Computed values

We ran the learned potential PET-MAD, at its own relaxed structure and not DFT's on Al8Os4Sc in I4/mmm and found that its volume in a learned potential, at its own relaxed structure is 14.75 Å³ per atom, its formation energy in a learned potential, at its own relaxed structures is -0.586 eV per atom and its energy above rivals in a learned potential, at its own relaxed structures is 34 meV per atom.

When CaCu2Al20 in Cmcm is calculated with the learned potential PET-MAD, at its own relaxed structure and not DFT's, the volume in a learned potential, at its own relaxed structure is 16.61 Å³ per atom, the formation energy in a learned potential, at its own relaxed structures is -0.053 eV per atom and the energy above rivals in a learned potential, at its own relaxed structures is 59 meV per atom.